Calculated properties

HfAg₂ in I4/mmm; r2SCAN; real part of the dielectric function at 633 nm: 3.5; Im(ε) at 633 nm: 23